{"compound": "InGaZnO₄ glass", "system": "reaction In-O + HF → In-F + H-O of one molecule with one In-O bond, one bond picked for a low TS: In–O = 2.12 Å, attacked In CN 6 (O), leaving O with 1 Zn and 2 In, angles to bond 116° and 138°, in the product", "method": "r2SCAN+rVV10", "remark": "a learned potential made the glass; other bonds change too; the molecule falls apart with no barrier; the attacked bond doesn't fully break", "In(attacked)–O(leaving) distance [Å]": 2.40, "d(In–F) between the attacked atom and the F from the molecule [Å]": 2.39, "d(F_molecule–H_transferred) [Å]": 1.66, "r(leaving O···transferred H) [Å]": 0.99}